Sr4MgZn3 (space group Pmm2), Zr substituting for Sr (next to 7 Zn), 1 in 16; GGA-PBEsol; density of states within about 0.4 eV of the Fermi energy: 0.904 states/eV per atom
lutetium copper oxide (LuCu2O4) (space group I4_1/a, No. 88), Hg at the Cu position (Hg(Cu)), on 1 of 8 sublattice sites; BEEF-vdW; density of states within about 0.4 eV of the Fermi energy: 0.346 states/eV per atom; spin polarization near EF: 27.97 %; M_tot per cell: 2.845 μB; max. atomic spin moment ms: 0.324 μB
Mo3NbS6Se2 (space group Pm, No. 6), Sb at the Se position (Sb(Se)) (next to 1 Mo and 2 Nb), on 1 of 4 sublattice sites; HSEsol; density of states within about 0.4 eV of the Fermi energy: 0.155 states/eV per atom
Mg-Nb-Ir compound MgNb2Ir3 (space group P4/mmm, No. 123), neutral Ir-on-Mg antisite defect (Ir(Mg)), supercell size: 24 atoms; GGA-PBEsol; density of states within about 0.4 eV of the Fermi energy: 0.899 states/eV per atom
La-Ag-Cu compound La2Ag3Cu2 (space group C2/m, No. 12); LDA; density of states within about 0.4 eV of the Fermi energy: 0.634 states/eV per atom
titanium rhodium silicide (Ti2Rh5Si) (space group Pbam, No. 55), Ta at the Ti position (Ta(Ti)), dopant: Ta, 12.5%; MS-PBEl; density of states within about 0.4 eV of the Fermi energy: 0.355 states/eV per atom
Co-Pd-Ni compound CoPdNi10 (space group Imm2, No. 44); r2SCAN+rVV10; density of states within about 0.4 eV of the Fermi energy: 1.309 states/eV per atom; spin polarization near EF: -77.06 %; max. atomic spin moment ms: 2.062 μB
Mo8P5 (space group Pm); LDA; density of states within about 0.4 eV of the Fermi energy: 0.565 states/eV per atom
TiAu2 (space group I4/mmm); r²SCAN; density of states within about 0.4 eV of the Fermi energy: 0.509 states/eV per atom; spin polarization near EF: 42.39 %; max. atomic spin moment ms: 0.488 μB
Ti2IrGe2 (space group C2/m), As substituting for Ge (4-fold site), 1 in 12; r2SCAN+D3(BJ)-ATM; density of states within about 0.4 eV of the Fermi energy: 0.581 states/eV per atom
NbMo2CrC2 (space group P3m1), Ta substituting for Nb, 1 in 4; r²SCAN (remark: doubtful: the average over energy may be far from the value at the Fermi level itself, and can even change the other way); density of states within about 0.4 eV of the Fermi energy: 0.551 states/eV per atom
Mo-Ni compound MoNi4 (space group I4/m, No. 87); LDA; density of states within about 0.4 eV of the Fermi energy: 1.075 states/eV per atom
Mg-Pd-In compound MgPd3In3 (space group R-3m, No. 166), Pb at the In position (Pb(In)), on 1 of 12 sublattice sites; LDA; density of states within about 0.4 eV of the Fermi energy: 0.417 states/eV per atom
tantalum nickel phosphide (Ta4NiP) (space group P4/mcc, No. 124); optB86b-vdW; density of states within about 0.4 eV of the Fermi energy: 0.740 states/eV per atom
Ba2ZnAl (space group R3m), Ge substituting for Al, 1 in 7; r2SCAN+D3(BJ)-ATM; density of states within about 0.4 eV of the Fermi energy: 0.923 states/eV per atom
manganese cobalt silicide (Mn3CoSi4) (space group R3, No. 146), Ir at the Co position (Ir(Co)), on 1 of 4 sublattice sites; r²SCAN; density of states within about 0.4 eV of the Fermi energy: 0.460 states/eV per atom; spin polarization near EF: -47.41 %; M_tot per cell: 24.87 μB; max. atomic spin moment ms: 2.447 μB